{"formula": "pyrite-type MnTe₂", "xc": "DFT (LDA)", "remark": "in its own antiferromagnetic order", "magnetic moment per atom [μ_B/atom]": 0.00}